compound; symmetry; case; method; remark; result; measured
SrCu2GeO4; P3221; -; MACE-MPA-0+D3(BJ) (machine-learned potential); -; lowest optical phonon frequency at Γ (imaginary shown as negative) 60.18 cm-1; -
RuCoNiCu2Al5; Amm2; [001] axis strained uniaxially by -2.4%; HSE06 hybrid DFT; -; computed energy band gap 0.00 eV; -
BaMnOsO6; P312; -1.5% equibiaxial strain in (0001); HSEsol; -; computed energy band gap 0.00 eV; -
ordered IrPSe0.75S0.25; R3; -; HSE06 hybrid DFT; -; CBM effective mass 0.60 m_e; -
ordered Ag2CdSi0.5Ge0.5S4; Pm; +2% biaxial (001) strain at constant perpendicular cell length; HSE06 hybrid DFT; -; "average distance from each atom to its closest neighbor 2.335 Å; shortest bond length from Si to its first coordination sphere 2.137 Å; longest center-to-vertex distance in the Si coordination polyhedron 2.156 Å"; -
Pb3Ge2O7; R-3c; -; DFT (PBEsol); -; CBM effective mass 0.82 m_e; -
ScInS2; P-3m1; -; PET-MAD-S 1.6 (machine-learned potential); -; bulk modulus B0 46 GPa; -
ZnTaNi2; P4/mmm; same cell size and shape as MgTaNi2; HSEsol; -; "electronic density of states near the Fermi level (within about 0.2 eV) 0.315 states/eV per atom; mean Fermi velocity ⟨vF⟩ 6.165 10⁵ m/s"; -
FeMn2S4; C2/m; -; r2SCAN meta-GGA; doubtful: the cell isn't fully relaxed; "electronic density of states near the Fermi level (within about 0.2 eV) 0.585 states/eV per atom; degree of spin polarisation around EF 33.82 %; largest local magnetic moment (spin contribution) 3.897 Bohr magnetons"; -
LaAgF4; P4/mmm; -; DFT (PBEsol); -; CBM effective mass 0.56 m_e; -
Cr3IrN; Pm-3m; -; r2SCAN meta-GGA; doubtful; lowest optical phonon frequency at Γ (imaginary shown as negative) 131.5 cm-1; -
ordered Zn2SnTe1.5Se1.5; C2/m; -; PET-OMat-S (machine-learned potential); -; bulk modulus B0 31 GPa; -
CuCdF5; C2/m; -; DFT (PBEsol); -; "electronic density of states near the Fermi level (within about 0.2 eV) 0.194 states/eV per atom; degree of spin polarisation around EF 43.77 %; largest local magnetic moment (spin contribution) 0.595 Bohr magnetons"; -
Ta2Co3Si; P63/mmc; -; r2SCAN meta-GGA; -; "electronic density of states near the Fermi level (within about 0.4 eV) 0.925 states/eV per atom; Hill-averaged shear modulus GH 138.9 GPa; Hill Young's modulus EH 355.2 GPa; elastic constant C11 488.8 GPa; elastic constant C12 147.2 GPa; elastic constant C13 161.4 GPa"; -
NbCo2NiSi5; P3m1; -; r2SCAN meta-GGA; -; electronic density of states near the Fermi level (within about 0.2 eV) 0.217 states/eV per atom; -
HgSe; P3221; -; HSE06 hybrid DFT; -; computed direct gap Eg,dir 2.064 eV; HgSe (F-43m): band gap = 0.0 eV (zero-gap material)
SrMoNO2; P4/mmm; -; HSE06 hybrid DFT; doubtful: it includes the strain energy of another functional's geometry; formation energy per atom -1.85 eV/atom; -
Fe3Rh4Si; I4/mmm; -; HSE06 hybrid DFT; -; "electronic density of states near the Fermi level (within about 0.4 eV) 0.270 states/eV per atom; largest local magnetic moment (spin contribution) 3.753 Bohr magnetons"; -
KAgO2; C2/m; -; SevenNet-l3i5 (machine-learned potential); -; ΘD (elastic) 249.9 K; -
La3InN2; P63/mmc; -; r2SCAN meta-GGA; -; "mass density 6.617 g/cc; average distance from each atom to its closest neighbor 2.731 Å; lattice parameter along the a axis 3.739 Å; lattice constant c 23.20 Å; mean first-shell distance ⟨R⟩ for the La site 2.615 Å"; -
In2TeSe; P-3m1; -; r2SCAN+D3(BJ); -; computed direct gap Eg,dir 0.626 eV; -
Ti2MnFeIr2Al2; P-4m2; -; DFT (PBEsol); -; "mass density 10.21 g/cc; average distance from each atom to its closest neighbor 2.570 Å; lattice parameter along the a axis 4.204 Å; lattice constant c 5.931 Å; mean Ti-site bond distance (CN = 8) 2.572 Å"; -
MgSn5O6; P4mm; -1% equibiaxial strain in (001); rev-vdW-DF2; -; "hole effective mass mh* harmonically averaged over directions 1.206 m_e; E_strained − E_unstrained 2.064 meV per atom; average in-plane normal stress (+ tensile, − compressive) -1.728 GPa"; -
FeAgO4; I-4; +1.6% biaxial (100) strain at constant perpendicular cell length; PBEsol+DMFT; -; "largest screened d-shell local moment in the paramagnetic phase 0.876 Bohr magnetons; highest instantaneous on-site magnetic moment of the d electrons 1.890 Bohr magnetons"; -